{"compound": "Si-I", "system": "Ga substitutional complexed with Cr at an interstitial site, charge 0, spin 5/2, about C3v symmetry, nucleus: Si with 3 Si at 2.34 to 2.39 Å, 1 Ga at 2.47 Å and 1 Cr at 2.74 Å, 2.74 Å from the atom with the most spin, mean of 3 alike", "method": "HSE06", "remark": "the isotropic part lacks core polarization", "principal ²⁹Si hyperfine value (smallest in size) [MHz]": -2.01, "principal ²⁹Si hyperfine value (middle in size) [MHz]": 2.31, "principal ²⁹Si hyperfine value (largest in size) [MHz]": 2.84}
{"compound": "4H-SiC", "system": "Os dopant on a Si site, 4H polytype, charge +1, spin 1/2, on the quasi-cubic site of Si, about Cs symmetry, nucleus: Si with 4 C at 1.88 to 1.90 Å, 3.15 Å from the atom with the most spin", "method": "HSE06", "remark": "the isotropic part lacks core polarization", "principal ²⁹Si hyperfine value (smallest in size) [MHz]": 2.35, "principal ²⁹Si hyperfine value (middle in size) [MHz]": 3.31, "principal ²⁹Si hyperfine value (largest in size) [MHz]": 3.53}
{"compound": "zinc-blende SiGe", "space_group": "F-43m", "system": "Ag on Si's site, an ordered alloy, charge -2, spin 1/2, about C1 symmetry, nucleus: Si with 4 Ge at 2.40 Å, 6.04 Å from the atom with the most spin", "method": "HSE06", "remark": "the isotropic part lacks core polarization", "principal ²⁹Si hyperfine value (smallest in size) [MHz]": -10.7, "principal ²⁹Si hyperfine value (middle in size) [MHz]": -11.0, "principal ²⁹Si hyperfine value (largest in size) [MHz]": -17.6}
{"compound": "monoclinic ZrO2", "space_group": "P21/c, no. 14", "system": "C dopant on an O site complexed with a Si dopant on a Zr site, charge +1, spin 1/2, on the O site with 4 Zr at a mean 2.21 Å, about C1 symmetry, nucleus: Si with 3 O at 1.64 to 1.67 Å and 1 C at 1.86 Å, part of the defect, 1.86 Å from the atom with the most spin", "method": "HSE06", "remark": "this charge is never the stable one; the isotropic part lacks core polarization", "principal ²⁹Si hyperfine value (smallest in size) [MHz]": 32.6, "principal ²⁹Si hyperfine value (middle in size) [MHz]": 41.7, "principal ²⁹Si hyperfine value (largest in size) [MHz]": 43.8}
{"compound": "ZrSiO4", "space_group": "I41/amd, no. 141", "system": "oxygen–silicon divacancy, charge -3, spin 1/2, about Cs symmetry, nucleus: Si with 4 O at 1.62 Å, 3.65 Å from the atom with the most spin", "method": "HSE06", "remark": "the isotropic part lacks core polarization", "principal ²⁹Si hyperfine value (smallest in size) [MHz]": -19.9, "principal ²⁹Si hyperfine value (middle in size) [MHz]": -19.9, "principal ²⁹Si hyperfine value (largest in size) [MHz]": -23.1}
{"compound": "zircon-type HfSiO4", "system": "Mn dopant on a Hf site, charge +2, spin 5/2, about Cs symmetry, nucleus: Si with 4 O at 1.60 to 1.64 Å, 3.51 Å from the atom with the most spin", "method": "HSE06", "remark": "the isotropic part lacks core polarization", "principal ²⁹Si hyperfine value (smallest in size) [MHz]": 8.69, "principal ²⁹Si hyperfine value (middle in size) [MHz]": 9.35, "principal ²⁹Si hyperfine value (largest in size) [MHz]": 10.1}
{"compound": "beta-Si3N4", "system": "Cd dopant on a Si site, charge -1, spin 1/2, about Cs symmetry, nucleus: Si with 4 N at 1.72 to 1.73 Å, 1.73 Å from the atom with the most spin, the higher in isotropic coupling's size of 2 such", "method": "HSE06", "remark": "the isotropic part lacks core polarization", "principal ²⁹Si hyperfine value (smallest in size) [MHz]": 29.2, "principal ²⁹Si hyperfine value (middle in size) [MHz]": 29.5, "principal ²⁹Si hyperfine value (largest in size) [MHz]": 29.9}
{"compound": "sinoite (Si2N2O)", "system": "Cr dopant on a Si site, charge -1, spin 3/2, about C1 symmetry, nucleus: Si with 1 O at 1.63 Å and 3 N at 1.67 to 1.74 Å, 3.06 Å from the atom with the most spin", "method": "HSE06", "remark": "the isotropic part lacks core polarization", "principal ²⁹Si hyperfine value (smallest in size) [MHz]": -6.57, "principal ²⁹Si hyperfine value (middle in size) [MHz]": -6.85, "principal ²⁹Si hyperfine value (largest in size) [MHz]": -9.08}
{"compound": "α-quartz SiO2", "space_group": "P3221, no. 154", "system": "Ge dopant on a Si site complexed with K at an interstitial site, charge 0, spin 1/2, about C1 symmetry, nucleus: Si with 4 O at 1.60 to 1.65 Å, 3.3 Å from the atom with the most spin", "method": "HSE06", "remark": "this charge is never the stable one; the isotropic part lacks core polarization", "principal ²⁹Si hyperfine value (smallest in size) [MHz]": -4.12, "principal ²⁹Si hyperfine value (middle in size) [MHz]": -4.76, "principal ²⁹Si hyperfine value (largest in size) [MHz]": -6.47}